{"formula": "Mg2FeH6 (magnesium iron hydride)", "sg": "Fm-3m, No. 225", "case": "start: r²SCAN", "xc": "G₀W₀@r²SCAN", "direct QP gap minus fundamental QP gap (G_0W_0 from r2SCAN) [eV]": 0.02}